Q: What does LAK + Boltzmann transport with a constant relaxation time give for rutile-type iridium dioxide (r²SCAN geometry) (remark: the same calculation in r2SCAN missed its lab check on Hall coefficients for a constant mean free path)?
A: The ordinary Hall effect (OHE) coefficient in a weak a-axis magnetic field at 295 K (negative for electrons) is 2.51 ×10⁻¹⁰ m³/C, the low-field ordinary R_H (295 K, H ∥ c) is -1.05 ×10⁻¹⁰ m³/C and the ordinary ⟨R_H⟩ (295 K, B → 0, orientation average) is 1.32 ×10⁻¹⁰ m³/C.

Q: What does r2SCAN+rVV10 give for perovskite CaTiO3 with 4 Sn for Ti in 8 formula units (one quasi-random cell, stress-free, space group P1, pseudocubic axes a ≤ b ≤ c) (remark: not checked against measurements; the cell is polar, so this may be a frozen ferroelectric's response; includes local shifts around the defects)?
A: The ionic polarization calculated from formal charges is 5.7 μC cm⁻².

Task: estimate the CCSD(T)//ωB97X-D3(BJ) result for the gas-phase dissociation disilazane → SiH3NH + SiH3 (remark: not checked against measurements).
Answer: bond dissociation energy D_0 4.65 eV

Task: estimate the r2SCAN+rVV10 result for a Hf atom (in Cl4H5HfN3Ta; bonded to 3 N, and to 4 N of the surface) of the adsorbed product of the step Hf-N-H* + TaCl5 → Hf-N-TaCl4* + HCl (earlier: HfCl4 binds at N-H and loses Cl as HCl, then NH3 replaces the grafted group's Cl with NH2, releasing HCl (three times)) on β-Si3N4(0001) with 6.0 NH2 and 6.0 NH per nm² (coverage 0.67 per nm²) (remark: the product may have lower forms).
Answer: smallest bonded Hf–N distance 2.13 Å, length of the longest hafnium–nitrogen bond 2.24 Å, shortest adsorbate–surface Hf–N distance 2.10 Å, d_max(Hf–N) to the surface 2.60 Å and height z (z = 0 at the top heavy atom of the adsorbate-free surface) 0.6 Å

Task: estimate the PBEsol result for wz-Al₀.₇₅Sc₀.₂₅N with Si and compensating vacancies on 6.25% and 2.08% of the cation lattice sites, respectively ((0001) film, +3% biaxial strain, one Al₃₂Sc₁₂Si₃N₄₈ SQS, single-domain) (remark: not checked against measurements; functionals disagree widely).
Answer: e33 4.04 C/m2

Q: What does CCSD(T)//ωB97X-D3(BJ) give for the silyl-transfer reaction Al(CH₃)₃ + SiH₂Cl₂ → Al(SiHCl₂)(CH₃)₂ + CH₄ in the gas phase (remark: not checked against measurements)?
A: The 298 K activation enthalpy for the singlet channel measured from the separated-reactant asymptote is 131.4 kJ/mol.

Q: What does HSE06 on r2SCAN geometries give for an O atom (bonded to 1 Ga and 3 Zn; 2.78 Å from the defect) at an O vacancy (charge +2; the missing O was bonded to 1 Ga and 2 Zn; nearest metals Zn at 2.5 Å, Zn at 2.5 Å, Ga at 2.9 Å, Ga at 3.1 Å and Ga at 3.4 Å) in amorphous oxide of Ga and Zn in the atomic ratio 1:2 (remark: such values missed their lab check; a learned potential made the glass; includes a lasting rearrangement of the glass)?
A: The C_Q (e²qQ/h) of ¹⁷O is -2.90 MHz.

Task: estimate the ωB97M-V//r2SCAN+rVV10 with a CCSD(T) cluster correction result for the reaction Si2H6 → SiH2(SiH3)* + H* (opening one of the surface's Si-O bonds) on amorphous SiO₂ dried to 1.4 free OH per nm², with strained Si atoms exposed (surface cell area 1.45 nm²) (remark: not checked against measurements; one patch of a glass that a learned potential made; the slab has a lower form).
Answer: energy of the adsorbed products relative to the separated reactants -1.77 eV